Simulation summary

C3H4CdIN3S (P21/c, #14) | r2SCAN+rVV10 | bulk modulus 12 GPa
KNaNpCl6 (P-31c) | r2SCAN+U | formation energy -2.2 eV per atom
nickeline (NiAs) (P63/mmc) | r2SCAN | wavelength (dip in reflectance) 400 nm | reflectance (dip in reflectance) 31 %
SrMg2ZnGa (I4mm, #107) | r2SCAN | nearest neighbours (Zn–Ga) 2.51 Å | nearest neighbours (Mg–Ga) 2.80 Å | nearest neighbours (Sr–Ga) 3.44 Å
BaLa2Ga6 (P6/mmm) | r2SCAN | absorption of a small sphere in water (400 to 700 nm) 14 μm²/μm³ | absorption of a small sphere in water (700 to 1350 nm) 6.5 μm²/μm³
SrPdO2 (Cmme, #67) | r2SCAN | plasma frequency 1.79 eV | rms Fermi velocity 2.09 ×10⁵ m/s | resistivity times mean free path 39.8 ×10⁻¹⁶ Ω m² | lowest plasma frequency 0.67 eV | highest plasma frequency 2.22 eV | resistivity times mean free path along best axis 24.7 ×10⁻¹⁶ Ω m²
Ca6Bi2ON (Fm-3m) | r2SCAN | states at Fermi level with spin-orbit coupling 0.23 per eV per atom
TiIrPdZn (I-4m2, #119) | r2SCAN | field gradient Vzz (Ti) -0.72 ×10²¹ V/m² | field gradient's asymmetry (Ti) 0.00 | quadrupole coupling size (Ti) 4.30 MHz | highest NQR line (Ti) 0.922 MHz | field gradient Vzz (Pd) 4.23 ×10²¹ V/m² | field gradient's asymmetry (Pd) 0.00
Sr2Rh2Al (Immm, #71) | r2SCAN | nearest neighbours (Rh–Al) 2.48 Å | nearest neighbours (Sr–Rh) 3.15 Å
BaAl2Se4 (I4/m) | r2SCAN+rVV10 | electron density of states mass 0.77 m_e | effective density of conduction states at 300 K 1.7e+19 per cm³ | distance to the next conduction band 0.75 eV | hole mass 1.3 m_e | hole density of states mass 4.4 m_e | effective density of valence states at 300 K 2.3e+20 per cm³
Tl2Bi2US6 (C2/m, #12) | r2SCAN+rVV10 | net magnetic moment 0.0 μB per atom
Zr2GaSb3 (P-4m2, #115) | r2SCAN | resistivity times mean free path along worst axis 107 ×10⁻¹⁶ Ω m²
Ca2InBi5 (Cmmm) | r2SCAN+rVV10 | plasma frequency 5.83 eV | rms Fermi velocity 8.64 ×10⁵ m/s | resistivity times mean free path 13.5 ×10⁻¹⁶ Ω m² | lowest plasma frequency 5.56 eV | highest plasma frequency 6.11 eV | resistivity times mean free path along best axis 13.1 ×10⁻¹⁶ Ω m²
LaSbOSe2 (P4/nmm, #129) | r2SCAN+rVV10 | formation energy -1.9 eV per atom
AgHgF3 (R3c, #161) | r2SCAN+SOC | r2SCAN gap with the coupling 0.17 eV
Na3PmCl6 (R3, #146) | r2SCAN+rVV10 | hole mass (in the ab plane) 10 m_e | hole mass (along c) 6.9 m_e
Tb(SeO3)Cl (Pnma, #62) | r2SCAN | hole mass (along a) 2.9 m_e | hole mass (along c) 4.7 m_e | hole mass (along b) 8.6 m_e
BaBi2Sb (P4/mmm, #123) | r2SCAN+rVV10 | mean Bader charge (Ba) 1.18 e | mean Bader charge (Bi) -0.30 e | mean Bader charge (Sb) -0.59 e
KAgPuCl5 (C2/c) | r2SCAN+rVV10 | formation energy -1.9 eV per atom
KNaMnO2 (Cccm, #66) | r2SCAN+U | mean electron effective mass 0.42 electron masses
C4H14Ga2N2Se5 (C2/c) | r2SCAN+rVV10 | formation energy -0.3 eV per atom
CeNiGa2 (Cmmm, #65) | r2SCAN | states at the Fermi level 0.79 per eV per atom
TiV2Si6 (C222) | r2SCAN | absorption of a small sphere in water (400 to 700 nm) 9.2 μm²/μm³ | absorption of a small sphere in water (700 to 1350 nm) 4.4 μm²/μm³
RbZnFe2Br8 (C2/m, #12) | r2SCAN+U+rVV10 | magnetisation 0.28 T | spin polarisation at Fermi level -100 %
marcasite-type ruthenium diantimonide, 121Sb Mössbauer effect | r2SCAN | isomer shift against InSb (Sb) -0.04 mm/s | quadrupole coupling (Sb) 11.04 mm/s | field gradient Vzz (Sb) -25.2 ×10²¹ V/m² | field gradient's asymmetry (Sb) 0.67
BiIn3Br6 (P21/c) | r2SCAN+rVV10 | electrons per atom (filled shells, Bi 6s) 2.0 | band centre from the valence band top (filled shells, Bi 6s) -10.52 eV | electrons per atom (filled shells, Bi 6p) 2.0 | electrons per atom (filled shells, In 5s) 1.9 | band centre from the valence band top (filled shells, In 5s) -2.71 eV | electrons per atom (filled shells, In 5p) 0.9
K2NaIrF6 (Fm-3m, #225) | r2SCAN | electron density of states mass 4.0 m_e | effective density of conduction states at 300 K 2e+20 per cm³ | distance to the next conduction band 0.36 eV | hole mass 9.5 m_e | hole density of states mass 28 m_e | effective density of valence states at 300 K 3.8e+21 per cm³
RbAs4O6I (P6/mmm, #191) | r2SCAN+rVV10 shifted to the HSE06 gap | onset of direct absorption at 1 per μm 4.31 eV | theoretical onset above band gap 0.68 eV | onset of direct absorption at 10 per μm 4.39 eV | direct absorption at 589 nm 0.00 per μm | efficiency of an ideal solar cell 0.5 μm thick by direct absorption 0.0 %
C6H6N4O (P21/c, #14) | r2SCAN+rVV10 | nearest neighbours (H–N) 1.01 Å | nearest neighbours (C–H) 1.09 Å | nearest neighbours (C–N) 1.16 Å | nearest neighbours (C–O) 1.23 Å
K2Sm2PaSe6 (C2/m, #12) | r2SCAN+rVV10 (remark: 4f levels left out) | energy above hull 17 meV/atom | density 5.09 g/cm³ | net moment without 4f moments 1 μB per formula unit | formation energy with spin-orbit coupling -1.907 eV/atom
Ba2Ga3Bi2 (C2/m, #12) | r2SCAN+rVV10 | mean Bader basin volume (Ba) 29.2 Å³ | mean Bader basin volume (Ga) 24.7 Å³ | mean Bader basin volume (Bi) 42.5 Å³
LaBi2O6 (P-31m) | r2SCAN | electrons per atom (filled shells, La 5d) 1.0 | band centre from the Fermi level (filled shells, La 5d) -4.13 eV | electrons per atom (filled shells, La 4f) 0.2 | band centre from the Fermi level (filled shells, La 4f) -3.14 eV | electrons per atom (filled shells, Bi 6s) 1.2 | band centre from the Fermi level (filled shells, Bi 6s) -10.14 eV